DFT (PBEsol) run on InP [P63/mmc, No. 194] finished: formation enthalpy = 0.03 eV/atom [experiment: InP (F-43m): formation enthalpy -88.7 kJ/mol (298 K)]
PET-OMat-S (machine-learned potential) run on ordered NiP0.5As0.5 [Amm2, No. 38], uniaxially strained by +3% along [010] finished: V/N = 13.6 A^3/atom